{"formula": "wurtzite InN", "sg": "P63mc", "case": "Ca on In's site", "xc": "r2SCAN", "r_min(Ca–N), charge state q = 0 [Å]": 2.29, "off-center displacement of Ca (charge state 0) [Å]": 0.10, "r_min(Ca–N), charge state q = -1 [Å]": 2.29, "off-center displacement of Ca (charge state -1) [Å]": 0.01}
{"formula": "ScAl7N8", "sg": "Cm", "case": "Ca on Al's site, an ordered alloy, on the 2a site with 4 N neighbours at a mean 1.91 Å", "xc": "r2SCAN", "r_min(Ca–N), charge state q = 0 [Å]": 2.19, "off-center displacement of Ca (charge state 0) [Å]": 0.12, "r_min(Ca–N), charge state q = -1 [Å]": 2.21, "off-center displacement of Ca (charge state -1) [Å]": 0.03}